Computed values

HfTiO4 (Pnc2), -1.2% biaxial strain in the (001) plane; MACE-MPA-0 (machine-learned potential); energy relative to the unstrained cell: 3.409 meV/atom; mean in-plane stress, positive in tension: -3.934 GPa
CoMgTi4O8 (F-43m); PET-OMat-S (machine-learned potential); bulk modulus: 145 GPa
BaCaNb2O6 (P4/mmm), (001)-plane biaxial strain: -1.5%; revPBE; volume: 13.5 Å³/atom
AuCuGe2 (P-3m1), (10-10)-plane biaxial strain: +1%; DFT-PBE; lattice constant c: 5.319 Å; density: 9.321 g/cm³; mean distance to the nearest neighbour: 2.586 Å; shortest distance from Ge to its first shell of neighbours: 2.561 Å; longest distance from Ge to its first shell of neighbours: 2.738 Å; strain normal to the (10-10) plane: -1.227 %